hydroxylated anatase TiO2(001), with 4.7 terminal OH per nm², Zr atom (bonded to 4 Cl, and to 3 O of the surface) of intact adsorbed ZrCl4, coverage 0.78 per nm² | PBEsol ΔSCF on r2SCAN+rVV10 geometries (remark: not checked against measurements; the real surface's full reconstruction is left out; less sure for a transition metal in a compound) | Zr 3d5/2 chemical shift referenced to the zirconium atom bonded to 4 Cl in the free ZrCl4 molecule -1.57 eV